DFT results

According to r2SCAN+rVV10, cubic Laves phase TaCo2 has a formation energy per atom of -0.1 eV/atom. At the HSEsol level, Cs2HfF6 (P-3m1) shows a frequency of the highest optical mode at Γ with LO–TO splitting of 592 cm-1.